DFT results

At the HSE06 hybrid DFT level, a two-dimensional crystal of SnBiSbTe<sub>4</sub> (R3m, rhombohedral) (layer number N = 1) shows a theoretical energy gap of 0.91 eV.

According to DFT-LDA, TiCoNiAl (P4mm, tetragonal) has a theoretical energy gap of 0.00 eV.

According to DFT-LDA, the (001) surface plane of pseudobrookite-type MgTi<sub>2</sub>O<sub>5</sub> (slab thickness = 5.1 Å) has a theoretical energy gap of 2.57 eV. Experimentally, bulk MgTi2O5 (pseudobrookite, Cmcm) has a band gap of 3.4 eV.

According to DFT (PBE), the (110) surface plane of zinc-blende AlP (slab thickness = 15.6 Å) has a theoretical energy gap of 1.26 eV. When bulk AlP (zinc blende, F-43m) is measured, the band gap is 2.43 eV (298 K).